First-principles data

| compound | system | functional | remark | initial-state chemical shift of the O 1s binding energy from its mean in the defect-free film [eV] | initial-state ΔBE(O 1s) vs. the same atom without the defect [eV] |
|---|---|---|---|---|---|
| amorphous InGaZnO4 | O atom (bonded to 1 In, 1 Ga and 2 Zn; 3.39 Å from the defect) at an O vacancy holding two H (charge +2; as one H on metal and a hydroxyl; the missing O was bonded to 1 In and 2 Ga; nearest metals Ga at 1.9 Å, Ga at 2.1 Å, In at 2.3 Å, Zn at 2.9 Å and Zn at 3.1 Å) | r²SCAN | not checked against measurements; a learned potential made the glass; includes a lasting rearrangement of the glass; without the cell's charged background, about 0.2 eV higher per unit of positive charge; with the core hole its sign may differ | 0.02 | -0.15 |